First-principles data

optB88-vdW//r²SCAN+rVV10 gives the reaction Ru(tmm)(CO)3 → Ru(tmm)(CO)2* + CO* (Ru(tmm)(CO)3 = tricarbonyl(trimethylenemethane)ruthenium) at a full inhibitor layer of benzotriazole (bound by benzotriazole → C6H4N3* + ½ H2; 5.0 per nm²) on clean TiN(100) (1.78 nm² cell) (remark: not checked against measurements; a surface atom is drawn up, over an unknown barrier; from a constrained structure, not a true saddle; its electronic state is in doubt) a transition-state energy (relative to the separated reactants) of 5.69 eV, an activation barrier (from the adsorbed state) of 6.19 eV and a shift of the transition-state energy by the inhibitor (inhibited less uninhibited surface, each at its best site) of 6.27 eV.
ωB97M-V//r²SCAN+rVV10 predicts that the reaction O-H* + HfCp(NMe2)3 → O-Hf(C5H5)(NMe2)2* + HNMe2 (HfCp(NMe2)3 = (cyclopentadienyl)tris(dimethylamido)hafnium) at a full inhibitor layer of butylphosphonic acid (bound by BuPO3H2 + OH* → PC4H10O3* + H2O; 3.3 per nm²), less one molecule per cell, on amorphous HfO2 with 6.7×10¹⁴ OH/cm² (1.19 nm² cell) (remark: not checked against measurements; from a constrained structure, not a true saddle; one patch of a glass that a learned potential made) has a transition-state energy (relative to the separated reactants) of -1.36 eV, an activation barrier (from the adsorbed state) of -0.04 eV and a shift of the transition-state energy by the inhibitor (inhibited less uninhibited surface, each at its best site) of 0.44 eV.
optB88-vdW//r²SCAN+rVV10 predicts that the reaction [C5H7O2]* + Ta(NMe2)5 → NMe2* + [C5H7O2]Ta(NMe2)4* (Ta(NMe2)5 = pentakis(dimethylamido)tantalum) at a full inhibitor layer of acetylacetone (enol) (bound by Hacac → C5H7O2* + ½ H2; 2.7 per nm²) on bare Cu(111) surface (1.48 nm² cell) (remark: not checked against measurements; from a constrained structure, not a true saddle) has a transition-state energy (relative to the separated reactants) of 0.62 eV and an activation barrier (from the adsorbed state) of 1.50 eV.
r²SCAN on r²SCAN+rVV10 geometries predicts that the reaction Si-N + NH3 → Si-NH2 + H-N of one molecule with one Si-N bond in amorphous SiOCN (hydrogen content 11 at.%, cell composition Si40O40N18C10H14) (at one 1.77 Å bond picked as typical, with the attacked Si bonded to 1 O and 3 N, and the leaving N to 3 Si at angles of 119° and 122° to the bond) (remark: barely checked against measurements; the glass is a bond-switching model; probably about 0.2 eV too low, to judge by coupled cluster on molecules; the highest of 2 saddles) has a transition-state energy (relative to the free gas and the empty glass) of 2.87 eV and an activation barrier (from the molecule's lowest state beside the bond) of 3.14 eV.
r²SCAN+rVV10 predicts that the reaction Mo(PhEt)2 → Mo(PhEt)* + PhEt* (Mo(PhEt)2 = bis(ethylbenzene)molybdenum) at a full inhibitor layer of pyridine (bound by pyridine → C5H4N* + ½ H2; 4.6 per nm²), less one molecule per cell, on bare Mo(110) surface (1.54 nm² cell) (remark: not checked against measurements; a structure isn't fully relaxed; from a constrained structure, not a true saddle) has a transition-state energy (relative to the separated reactants) of 4.43 eV and a shift of the transition-state energy by the inhibitor (inhibited less uninhibited surface, each at its best site) of 7.69 eV.
rev-vdW-DF2 on r²SCAN+rVV10 geometries predicts that the reaction Si-O + NH3 → Si-NH2 + H-O of one molecule with one Si-O bond in SiO2 glass of ordinary density modelled by the bond-switching method (at one 1.61 Å bond picked as typical, with the attacked Si bonded to 4 O, and the leaving O to 2 Si at an angle of 146° to the bond) (remark: barely checked against measurements; the glass is a bond-switching model; probably about 0.2 eV too low, to judge by coupled cluster on molecules) has a transition-state energy (relative to the free gas and the empty glass) of 1.83 eV.
HSE06-D3(BJ)//r²SCAN+rVV10 predicts that the reaction N-H* + MoCl5 → N-MoCl4* + HCl at a full inhibitor layer of acetic acid (bound by AcOH + NH2* → C2H3O2* + NH3; 4.3 per nm²) on amorphous Si3N4 with 4.3 NH2 and 4.3 NH per nm² (1.16 nm² cell) (remark: not checked against measurements; a higher saddle may lie on the way; from a constrained structure, not a true saddle; its edge-sharing tetrahedra may be unusually reactive; one patch of a glass that a learned potential made; the slab has a lower form) has a transition-state energy (relative to the separated reactants) of -0.66 eV, an activation barrier (from the adsorbed state) of 0.22 eV and a shift of the transition-state energy by the inhibitor (inhibited less uninhibited surface, each at its best site) of 0.61 eV.
optB88-vdW//r²SCAN+rVV10 gives the reaction AlMe3 → AlMe2* + Me* (AlMe3 = trimethylaluminium) at a full inhibitor layer of bis(dimethylamino)dimethylsilane (bound by SiMe2(NMe2)2 → SiC4H12N* + C2H6N*; 1.3 per nm²) on bare W(110) (1.48 nm² cell) (remark: not checked against measurements; the top may be a constrained point on the way into the layer) a transition-state energy (relative to the separated reactants) of -0.10 eV.
rev-vdW-DF2 on r²SCAN+rVV10 geometries gives the reaction Si-O + HF → Si-F + H-O of one molecule with one Si-O bond in MgSiO3 glass (at one 1.61 Å bond picked as typical, with the attacked Si bonded to 4 O, and the leaving O to 2 Si and 1 Mg at angles of 126° and 130° to the bond) (remark: barely checked against measurements; a learned potential made the glass; other bonds change too; probably about 0.2 eV too low, to judge by coupled cluster on molecules; the search is unsure in glasses with a metal; the attacked bond doesn't fully break; a higher saddle may lie on the way) a transition-state energy (relative to the free gas and the empty glass) of 1.34 eV.
optB88-vdW//r²SCAN+rVV10 gives the reaction Ru(tmm)(CO)3 → Ru(tmm)(CO)2* + CO (Ru(tmm)(CO)3 = tricarbonyl(trimethylenemethane)ruthenium) at a full inhibitor layer of aniline (bound by aniline + OH* → C6H6N* + H2O; 2.7 per nm²), less one molecule per cell, on amorphous TiO2 with 4.1 OH per nm² (1.46 nm² cell) (remark: not checked against measurements; an unconfirmed saddle; one patch of a glass that a learned potential made) a transition-state energy (relative to the separated reactants) of 0.56 eV, an activation barrier (from the adsorbed state) of 1.47 eV and a shift of the transition-state energy by the inhibitor (inhibited less uninhibited surface, each at its best site) of -0.16 eV.
HSE06-D3(BJ)//r²SCAN+rVV10 predicts that the reaction O-H* + MoO2Cl2 → O-MoO2Cl* + HCl at a full inhibitor layer of bis(dimethylamino)dimethylsilane (bound by SiMe2(NMe2)2 + H* → SiC4H12N* + C2H7N; 2.3 per nm²), less one molecule per cell, on hydroxylated monoclinic ZrO2(-111), with 4.5 bridging OH per nm² (1.33 nm² cell) (remark: not checked against measurements; from a constrained structure, not a true saddle; the true top may be higher) has a transition-state energy (relative to the separated reactants) of -2.48 eV, an activation barrier (from the adsorbed state) of 0.52 eV and a shift of the transition-state energy by the inhibitor (inhibited less uninhibited surface, each at its best site) of -0.15 eV.
r²SCAN+rVV10 predicts that the reaction HfCl4 → HfCl3* + Cl* on amorphous InGaZnO4 with 6.9 OH per nm² (1.16 nm² cell) (remark: this method missed its lab check on barriers; a lower path may exist; an unconfirmed saddle; one patch of a glass that a learned potential made; other bonds change too; the slab has a lower form) has a transition-state energy (relative to the separated reactants) of -1.85 eV.